r²SCAN gives CaLaPd4Sn2 (P-6m2) an avg. Bader vol. (Ca) of 13.4 Å^3, an avg. Bader vol. (La) of 21.7 Å^3, an avg. Bader vol. (Pd) of 22.2 Å^3 and an avg. Bader vol. (Sn) of 23.9 Å^3.
r²SCAN predicts that Rh₉CrSc₂ (P4/mmm, No. 123) has an avg. Bader vol. (Sc) of 9.2 Å^3, an avg. Bader vol. (Cr) of 9.6 Å^3 and an avg. Bader vol. (Rh) of 16.1 Å^3.
r²SCAN predicts that SnCoY₄ (C2/c, No. 15) has an avg. Bader vol. (Y) of 21.9 Å^3, an avg. Bader vol. (Co) of 29.5 Å^3 and an avg. Bader vol. (Sn) of 46.5 Å^3.
r2SCAN+U gives Ba2NiWO6 (Fm-3m) an avg. Bader vol. (Ba) of 20.8 Å^3, an avg. Bader vol. (Ni) of 8.9 Å^3, an avg. Bader vol. (W) of 8.4 Å^3 and an avg. Bader vol. (O) of 12.2 Å^3.
r²SCAN predicts that CuBaO₂ (P4/mmm, No. 123) has an avg. Bader vol. (Ba) of 22.2 Å^3, an avg. Bader vol. (Cu) of 12.8 Å^3 and an avg. Bader vol. (O) of 12.7 Å^3.
r²SCAN gives ordered FeRu₂Ga₀.₅Al₀.₅ (P4/mmm, No. 123) an avg. Bader vol. (Fe) of 10.0 Å^3, an avg. Bader vol. (Ru) of 17.3 Å^3, an avg. Bader vol. (Ga) of 11.0 Å^3 and an avg. Bader vol. (Al) of 5.1 Å^3.
r2SCAN+rVV10 gives C₇H₆ClNS (P1̄, No. 2) an avg. Bader vol. (C) of 10.0 Å^3, an avg. Bader vol. (H) of 5.1 Å^3, an avg. Bader vol. (N) of 16.0 Å^3, an avg. Bader vol. (S) of 30.4 Å^3 and an avg. Bader vol. (Cl) of 29.4 Å^3.
r²SCAN predicts that RhZrY (P6̄2m, No. 189) has an avg. Bader vol. (Y) of 16.7 Å^3, an avg. Bader vol. (Zr) of 18.1 Å^3 and an avg. Bader vol. (Rh) of 31.9 Å^3.
r²SCAN predicts that NiBaAs₂ (Cmcm, No. 63) has an avg. Bader vol. (Ba) of 24.6 Å^3, an avg. Bader vol. (Ni) of 14.0 Å^3 and an avg. Bader vol. (As) of 24.0 Å^3.
r²SCAN predicts that Y2SeS (R-3m) has an avg. Bader vol. (Y) of 15.8 Å^3, an avg. Bader vol. (Se) of 31.7 Å^3 and an avg. Bader vol. (S) of 27.0 Å^3.
r²SCAN gives SnCuPt₂ (I4/mmm, No. 139) an avg. Bader vol. (Pt) of 18.4 Å^3, an avg. Bader vol. (Cu) of 11.0 Å^3 and an avg. Bader vol. (Sn) of 14.2 Å^3.
r²SCAN gives CuZrSi₂ (I4/mmm, No. 139) an avg. Bader vol. (Zr) of 13.8 Å^3, an avg. Bader vol. (Cu) of 12.6 Å^3 and an avg. Bader vol. (Si) of 17.8 Å^3.
r²SCAN predicts that IrRhCoNb (Pmmm, No. 47) has an avg. Bader vol. (Nb) of 11.7 Å^3, an avg. Bader vol. (Co) of 11.1 Å^3, an avg. Bader vol. (Rh) of 15.4 Å^3 and an avg. Bader vol. (Ir) of 17.8 Å^3.
r2SCAN+U predicts that CrCoO₃ (R3̄, No. 148) has an avg. Bader vol. (Co) of 7.2 Å^3, an avg. Bader vol. (Cr) of 7.6 Å^3 and an avg. Bader vol. (O) of 10.3 Å^3.
r²SCAN gives BiBeF5 (C2/c) an avg. Bader vol. (Bi) of 17.9 Å^3, an avg. Bader vol. (Be) of 1.3 Å^3 and an avg. Bader vol. (F) of 17.8 Å^3.
r²SCAN gives Ag₂PdBa₈ (C2/m, No. 12) an avg. Bader vol. (Ba) of 49.7 Å^3, an avg. Bader vol. (Pd) of 49.7 Å^3 and an avg. Bader vol. (Ag) of 56.4 Å^3.
r2SCAN+rVV10 gives SnTb₂I₂ (R3̄m, No. 166) an avg. Bader vol. (Tb) of 19.1 Å^3, an avg. Bader vol. (Sn) of 40.7 Å^3 and an avg. Bader vol. (I) of 47.9 Å^3.
r2SCAN+U predicts that MgSc2VO6 (P1) has an avg. Bader vol. (Mg) of 4.7 Å^3, an avg. Bader vol. (Sc) of 8.5 Å^3, an avg. Bader vol. (V) of 6.9 Å^3 and an avg. Bader vol. (O) of 13.2 Å^3.
r²SCAN predicts that CuMn2S4 (Fd-3m) has an avg. Bader vol. (Cu) of 13.4 Å^3, an avg. Bader vol. (Mn) of 9.6 Å^3 and an avg. Bader vol. (S) of 22.1 Å^3.
r²SCAN gives MnMo₃V₄ (P4/mmm, No. 123) an avg. Bader vol. (V) of 11.0 Å^3, an avg. Bader vol. (Mo) of 17.9 Å^3 and an avg. Bader vol. (Mn) of 15.0 Å^3.
r²SCAN gives Ga₂Ni₃Te₂ (R3̄m, No. 166) an avg. Bader vol. (Ni) of 13.4 Å^3, an avg. Bader vol. (Ga) of 19.3 Å^3 and an avg. Bader vol. (Te) of 31.6 Å^3.
r²SCAN gives Zr2IrZn6 (P-3m1) an avg. Bader vol. (Zr) of 15.4 Å^3, an avg. Bader vol. (Ir) of 22.6 Å^3 and an avg. Bader vol. (Zn) of 14.8 Å^3.
r2SCAN+U+rVV10 gives Mo₂Cs₃Br₉ (P6₃/mmc, No. 194) an avg. Bader vol. (Cs) of 37.5 Å^3, an avg. Bader vol. (Mo) of 15.1 Å^3 and an avg. Bader vol. (Br) of 36.2 Å^3.
r²SCAN predicts that CoFeSi (P6̄2m, No. 189) has an avg. Bader vol. (Fe) of 10.8 Å^3, an avg. Bader vol. (Co) of 11.8 Å^3 and an avg. Bader vol. (Si) of 11.6 Å^3.